A15 V3Pt (Pm-3n), Nb substituting for V, 1 in 24
functional: GGA-PBEsol
density of states N(E) averaged over approximately EF ± 0.4 eV: 1.226 states/eV per atom